DFT results

Calculations on wolframite-type ScTaO4 (space group P2/c) with r²SCAN yield a volume of 11.6 Å³/atom.

Calculations on the (11-20) face of AgCu3Al2 (space group P3m1, trigonal) (4.1 Å film) with HSE (remark: doubtful) yield a work function of 4.47 eV.

Calculations on a Br substitutional on Te (Br_Te) in ScSbTe (space group I4/mmm, tetragonal) (1 in 10) with r²SCAN (remark: doubtful) yield a substitution energy of -0.80 eV.

Calculations on As substituting for Ge in BaRh3Ge2 (space group Imma) (1 in 12) with GGA-PBEsol yield a substitution energy of -0.12 eV.

Calculations on the (110) surface of RuIr5 (space group P4/mmm) (5.7 Å film) with DFT-LDA (remark: doubtful: it includes the strain energy of another functional's geometry) yield a surface energy of 3.87 J/m2.

Calculations on the (11-20) face of Na3LaCl6 (space group R-3, rhombohedral) (3.5 Å film) with r²SCAN yield a surface energy of 0.21 J/m2.

With GGA-PBEsol, we obtain for Al4Zr2C5 (space group R-3m, rhombohedral) a density of states within about 0.4 eV of the Fermi level of 0.155 states/eV per atom.

With GGA-PBEsol, we obtain for Y8Au4MgInGa2 (space group P2/m, monoclinic) a density of states within about 0.4 eV of the Fermi level of 0.859 states/eV per atom and an energy of mixing from Y4Au2InGa and Y4Au2MgGa in the R-3m structure of -2.057 meV/atom.

With r²SCAN, we obtain for Rh21NiPt2 (space group Immm, orthorhombic) a net magnetic moment of 0.16 μB/atom.

With optB88-vdW, we obtain for the (001) face of Sr3SeTe2 (space group Immm, orthorhombic) (6.9 Å film) an electron affinity of 2.72 eV.

Calculations on the (100) face of BaAlSiF (space group P4/nmm, tetragonal) (8.4 Å film) with GGA-PBEsol (remark: doubtful: the gap is so narrow that the bands may be crossed or inverted) yield a calculated smallest direct gap of 0.029 eV.

In experiments on CdAs2 (I4122), the band gap is 1.0 eV (approximate value, crystalline). With GGA-PBEsol, we obtain for CdAs2 (space group P41212) a calculated band gap of 0.74 eV.